DFT results

InP (F-43m), lattice In atom given an initial recoil energy, [-1 -0.72 0.65] recoil in a 144-atom cell at 0 K, 4-fold P coordination, launched 11° from the vector to a bonded neighbour, initial line of flight passing 0.5 Å from the P atom 2.5 Å ahead / r2SCAN molecular dynamics / farthest excursion of the struck atom (after a recoil of 6.91 eV): 1.72 Å / farthest excursion of the struck atom (after a recoil of 8.29 eV): 1.99 Å / farthest excursion of the struck atom (after a recoil of 9.95 eV): 2.35 Å / farthest excursion of the struck atom (after a recoil of 11.9 eV): 2.93 Å / farthest excursion of the struck atom (after a recoil of 14.3 eV): 3.39 Å / farthest excursion of the struck atom (after a recoil of 15.7 eV): 3.56 Å